DFT results

TaN (P-6m2), Pd atom occupying a Ta lattice site, rich limits from the elemental reference phases or the onset of spontaneous vacancy formation, neglecting secondary compound phases by DFT (r2SCAN) (remark: not checked against measurements) → defect formation energy of dissolved Pd, Ta-rich chemical potentials, bulk Pd reference 4.18 eV, defect formation energy of dissolved Pd, N-rich chemical potentials, bulk Pd reference 1.52 eV
MoN (Pnma), Pt on Mo's site by PBEsol on r²SCAN geometries (remark: not checked against measurements; the perfect host can distort, which makes this less sure) → Pt impurity formation energy, referenced to bulk Pt and bulk Mo 3.93 eV
NbSi2 (P6_222), interstitial H, energetically preferred site, H with 2 Si and 2 Nb neighbors, referenced to H2 gas by r²SCAN+rVV10 on rescaled r²SCAN geometries (remark: not checked against measurements) → energy of solution ΔE_sol (ZPE not included) 0.75 eV, energy of dissolution (r2SCAN ZPVE included) 0.81 eV
ZrSi2 (Cmcm), Ti on Si's site, the lowest of the inequivalent sites by optB86b-vdW on r²SCAN geometries (remark: not checked against measurements) → Ti impurity formation energy, referenced to bulk Ti and bulk Si 0.64 eV
Ti2AlN (P6_3/mmc), Li atom occupying an Al lattice site by PBEsol on r²SCAN geometries (remark: not checked against measurements) → Li impurity formation energy, referenced to bulk Li and bulk Al 1.55 eV
Mo2C (Pbcn), Mn atom occupying a C lattice site by PBEsol on r²SCAN geometries (remark: not checked against measurements) → dissolution energy of Mn with bulk Mn and diamond as reference states 4.45 eV
interstitially incorporated Zn in amorphous SrTiO3, charge +2, Fermi level at the gap centre, ⟨lowest-energy site⟩ averaged over the simulation cells by PBEsol on r²SCAN geometries (remark: not checked against measurements; a learned potential made the glass) → E_sol (ref. bulk Zn) -0.70 eV, solution energy referenced to the isolated Zn atom -2.28 eV
Pd2Si (P-62m), Fe atom occupying a Pd lattice site, lowest of the nonequivalent sites, elemental-reference or zero-vacancy-energy bounds for the rich limits, equilibrium with other compounds disregarded by optB86b-vdW on r²SCAN geometries (remark: not checked against measurements) → defect formation energy of dissolved Fe, Pd-rich chemical potentials, bulk Fe reference 1.39 eV, defect formation energy of dissolved Fe, Si-rich chemical potentials, bulk Fe reference 0.38 eV